| compound | symmetry | system | method | remark | trap level E_t − E_v (2+/+) [eV] | trap depth E_c − E_t (2+/+) [eV] | trap level E_t − E_v (+/0) [eV] | trap depth E_c − E_t (+/0) [eV] | trap level E_t − E_v (0/2-) [eV] | trap depth E_c − E_t (0/2-) [eV] |
|---|---|---|---|---|---|---|---|---|---|---|
| monoclinic HgMg2Se3 | Cc | Se_Hg defect | HSE | further charges may be stable | 0.39 | 1.81 | 0.62 | 1.57 | 1.87 | 0.33 |